Computed values

tetragonal Mo3W2 (I4/mmm) / LDA / N(E) within ~0.2 eV of EF 0.565 states/eV per atom
orthorhombic InCu4La (Cmmm) / PBEsol+D3(BJ) / N(E) within ~0.2 eV of EF 0.539 states/eV per atom